Simulation summary

Cd<sub>4</sub>SnGe<sub>3</sub>As<sub>8</sub> [I-4m2, No. 119] was studied in WC (remark: doubtful: it includes the strain energy of another functional's geometry), where its CdGeAs<sub>2</sub>–CdSnAs<sub>2</sub> mixing energy (P-4m2 endmembers as reference) equals 3.850 meV atom⁻¹.